Computed values

Calculations on a freestanding sheet of Hf2VS4Te2 in C2/m, monoclinic (2 ML) with HSE06+D3(BJ) yield a WF of 6.10 eV.